DFT results

Zr₂AlN₃ (#139), (001)-oriented surface, d_slab = 20.0 Å by PBEsol -> electronic DOS in a window of about ±0.2 eV centered on the Fermi energy 0.296 states/eV per atom
CdZn₂S₂Se (#156), Li dopant on a Cd site (Li_Cd), substitution level 1/4 by PBEsol -> unit-cell edge length a 3.864 Å, lattice constant c 9.896 Å, mean dopant-site bond length (CN = 4) 2.408 Å, relative change in mean atomic volume -3.131 %
ZrTiSi₄ (#22) by PBE -> atomic volume 16 Å^3/atom
IrPt₇ (#65), In dopant on an Ir site (In_Ir), substitution level 1/4 by PBEsol -> electronic DOS in a window of about ±0.4 eV centered on the Fermi energy 1.363 states/eV per atom